Formula	Symmetry	Method	Result
ZrNbNiSi₂	C2/m	r2SCAN meta-GGA	DOS(E_F) 0.48 per eV per atom
CaEu3Nb2O9	P-3m1	r2SCAN meta-GGA	convex hull distance ΔE_hull 66 meV atom⁻¹; cohesive energy per atom 6.28 eV per atom; volumetric mass density 6.43 g/cm^3